Calculated properties

When the protonolysis reaction NbClF4(g) + HCl(g) → NbCl2F3(g) + HF(g) is calculated with transition-state theory with Eckart tunneling on r²SCAN-D4//ωB97X-D3(BJ) (remark: the same calculation in ωB97M-V missed its lab check on rates), the base-10 logarithm of the limiting high-pressure rate constant k∞ in cm³ molecule⁻¹ s⁻¹ at 100 °C is -16.1, the base-10 logarithm of the limiting high-pressure rate constant k∞ in cm³ molecule⁻¹ s⁻¹ at 200 °C is -15.5, the base-10 logarithm of the limiting high-pressure rate constant k∞ in cm³ molecule⁻¹ s⁻¹ at 300 °C is -15.1 and the base-10 logarithm of the limiting high-pressure rate constant k∞ in cm³ molecule⁻¹ s⁻¹ at 400 °C is -14.8. When La on Zr's site next to interstitial H in HfZrO4 in Pc (polar orthorhombic phase, Hf and Zr in alternate (001) planes, charge -1, spin 1/2, about C1 symmetry, nucleus: La with 8 O at 2.21 to 2.93 Å and 1 H at 2.94 Å, part of the defect, 4.03 Å from the atom with the most spin) is calculated with HSE06 (remark: hardly checked against measurements for such a metal; this charge is never the stable one; the isotropic part lacks core polarization), the smallest-magnitude principal value of the ¹³⁹La hyperfine tensor is -1.31 MHz, the intermediate-magnitude principal value of the ¹³⁹La hyperfine tensor is -1.65 MHz and the largest-magnitude principal value of the HFC tensor A(¹³⁹La) is -1.93 MHz. When the band of the scissor of PH2 bonded to Si (one mode per cell) at the reacting site after the step PH3(g) → PH2* + H* (at an adatom and the nearest rest atom (bare Si and bare Si)) on clean Si(111)-2×2 with adatoms (cell area 1.5 nm²) is calculated with PBEsol (remark: not checked against measurements; the product may have lower forms), the integrated IR absorption intensity per cell, polarised along the surface normal is 1.0 km/mol. We ran PBEsol on HSE06 geometries on Cu on Zn's site next to In on Zn's site in wurtzite ZnO in P63mc (charge +1, spin 1/2, about C1 symmetry, nucleus: O with 1 Cu at 1.91 Å and 3 Zn at 1.96 to 1.99 Å, 1.91 Å from the atom with the most spin) and found that its isotropic ¹⁷O hyperfine constant A_iso is -8.60 MHz, its anisotropic ¹⁷O hyperfine coupling constant b (A∥ = a + 2b) is -13.9 MHz, its electric quadrupole interaction constant eQV_zz/h of O-17 is -1.44 MHz and its integrated spin magnetization in the atom's Voronoi volume is 0.084 electrons. We ran LC-ωPBE-D3(BJ)/SMD//B3LYP-D4 with no outer waters on the aqueous conversion of [Mn(C3H2O4)2(H2O)2]²⁻ (octahedral, sextet, ligand bound by 4 carboxyl O) to [Mn(C3H2O4)2(H2O)]²⁻ (trigonal bipyramidal, sextet, ligand bound by 4 carboxyl O) (balanced by liquid water; ligand, in any protonation state: malonate) (remark: not checked against measurements) and found that its Gibbs energy change under standard-state conditions at 25 °C is -0.9 kJ/mol. We ran r²SCAN+rVV10 on a polar Pca2_1 Hf0.5Zr0.5O2(001) slab between two RuAl(110) electrodes held at the same potential (8 cation planes thick, ordered alloy, CsCl-type RuAl strained to fit the film, abrupt single-domain model, polarization counted from cubic fluorite, with 1/2 O added for each outermost cation at its top interface, polarized toward the top interface, planes counted from the interface that the polarization points away from) (remark: not checked against measurements) and found that its out-of-plane polar off-centering of cations relative to anions in cation plane 8 is 0.30 Å. When Al on Si's site next to C on Si's site in α-quartz SiO2 in P3221 (net spin 2 μB at charge +1 and 1 μB at charge 0) is calculated with DD-r²SCAN (remark: the carrier changes its orbital on the way; from an extrapolated curve; such barriers missed their lab check, and real ones can be far lower), the ΔEb for hole capture, q = 0 (classical, from potential energy curves along the configuration coordinate) is 0.06 eV. We ran r2SCAN on vacancy-mediated migration of Ca in ruthenium monosilicide in Pm-3m (substitutional on the Si site, paired with V_Si) (remark: not checked against measurements; activation energies built on it missed their lab check) and found that its migration energy for three-dimensional diffusion is 2.41 eV and its E_saddle,max (solute hops) − E_min (solute–vacancy pair) is 2.41 eV. We ran HSE06 on the complex formed by a Ca substitutional on Y and a Si substitutional on Y (CaY–SiY) in C-type yttrium oxide (charge-state-specific ground-state geometry) (remark: the pair may not be bound; not checked against measurements) and found that its formation energy change ΔE_form at the VBM for defect charge -2 and a -1.5% hydrostatic change in cell volume is 51 meV, its formation energy change ΔE_form at the VBM for defect charge -2 and a +1.5% hydrostatic change in cell volume is -64 meV, its formation energy shift for q = -2 at EF = EV under -2% in-plane biaxial strain on (001), energetically preferred orientation is -42 meV, its formation energy shift for q = -2 at EF = EV under +2% in-plane biaxial strain on (001), energetically preferred orientation is -262 meV, its formation enthalpy change of the defect in charge state -2 with uniaxial loading along [110] to -1% strain, preferred orientation, Fermi energy at the valence-band edge is -76 meV and its formation enthalpy change of the defect in charge state -2 with uniaxial loading along [110] to +1% strain, preferred orientation, Fermi energy at the valence-band edge is -106 meV. We ran optB88-vdW//rev-vdW-DF2 on the reaction SiH2Cl2* → SiH2Cl* + Cl* on Ni/Si-terminated NiSi(111) precovered with 1.3 iPr-amd per nm² (1.54 nm² cell, iPr-amd: N,N'-diisopropylacetamidinate) (remark: not checked against measurements) and found that its ΔE_rxn (species adsorbed separately) is -1.13 eV. When the reaction Mo((CH3)3CN)2(N(CH3)2)2* → Mo((CH3)3CN)2(CH3NCH2)(N(CH3)2)* + H* on Mo(321) precovered with 5.4 CO per nm² (surface cell area 1.67 nm²) is calculated with rev-vdW-DF2 (remark: this method missed its lab check on clean surfaces' barriers; the barrier may be far too high, as the path may not begin at the reactant's lowest pose), the ETS − EIS, with the adsorbed reactant as initial state is 0.97 eV and the apparent activation barrier, referenced to the gas-phase reactant is -2.32 eV. When the reaction Ta(CH3O)5(NH)* → Ta(CH3O)5* + NH* on N-terminated ε-TaN(10-11) is calculated with harmonic transition-state theory on optB88-vdW//rev-vdW-DF2 (remark: the same calculation in rev-vdW-DF2 missed its lab check on barriers; a much lower path may exist), the log10(kf/s⁻¹) at 200 °C is -4.9, the log10(kf/s⁻¹) at 300 °C is -1.5, the log10(kf/s⁻¹) at 400 °C is 0.8 and the base-10 logarithm of the per-site reverse rate constant in s⁻¹ at 300 °C and unit coverages is -11.1. When an ordered monolayer of the carboxylic acid C11H5F17O2 (R-COOH → RCOO* + H*, R = 1H,1H,2H,2H-perfluorodecyl, H* on a surface anion) on bare MgO(100) (3.79 molecules per nm², 2 per cell) is calculated with rev-vdW-DF2, the number of gauche defects in the chains is 0 per cell, the mean number of surface anchoring bonds is 2 per molecule and the avg. bond length, adsorbate O to substrate Mg is 2.06 Å. We ran r²SCAN+rVV10 on the reaction B-O + H2S → B-SH + H-O of one molecule with one B-O bond in BPSG with an atomic ratio B:P:Si = 3:2:14 (modeled as Si28B6P4O75) (transition-state structure at a typical bond of length 1.35 Å, where the B under attack has 3 O neighbors and the departing O has 1 B and 1 Si, at 142° to the bond) (remark: the glass is a bond-switching model) and found that its imaginary wavenumber ν̃‡ with the spectator glass atoms fixed is 915 1/cm, its leaving-group distance d(B–O_lg) at the attacked B is 1.60 Å, its B–S_mol distance at the attacked B is 2.08 Å, its distance d(S–H) between the molecule's S and the H being transferred is 1.67 Å and its d(O_leaving–H_transferred) is 1.19 Å. We ran r2SCAN on an O atom (bonded to 4 Zn; 3.04 Å from the defect) at an O vacancy (charge +2; the missing O was bonded to 4 Zn; nearest metals Zn at 1.6 Å, Zn at 1.9 Å, Zn at 2.2 Å, Zn at 2.5 Å and Zn at 3.1 Å) in amorphous Ga-Zn oxide (Ga:Zn = 1:5) (remark: not checked against measurements; a learned potential made the glass; includes a lasting rearrangement of the glass; without the cell's charged background, about 0.2 eV higher per unit of positive charge; with the core hole its sign may differ) and found that its initial-state chemical shift of the O 1s binding energy from its mean in the defect-free film is 0.22 eV and its initial-state oxygen 1s core-electron binding energy minus that of the same atom without the defect is 0.19 eV. When an O atom (bonded to 2 In and 2 Zn; 2.49 Å from the defect) at interstitial H (charge -1; as a hydroxyl; nearest metals Zn at 2.5 Å, In at 2.6 Å, Zn at 2.9 Å, In at 2.9 Å and Zn at 3.4 Å) in amorphous oxide with a metal composition of In:Ga:Zn = 1:1:4 is calculated with r2SCAN (remark: such values missed their lab check; a learned potential made the glass; metals trap two of the electrons, and in HSE06 such forms are almost never as stable as charge +1; includes a lasting rearrangement of the glass), the ¹⁷O NMR quadrupolar coupling parameter C_Q is -2.64 MHz and the quadrupolar asymmetry parameter ηQ is 0.17.